Na9Ir8O24 (R-3, #148) / r²SCAN / rigidity modulus: 36 GPa / modulus of elasticity: 95 GPa
Na2Ba4O5 (R-3m, #166) / G0W0 from r2SCAN, before the exciton / calculated G₀W₀ quasiparticle gap (excitonic effects neglected): 4.59 eV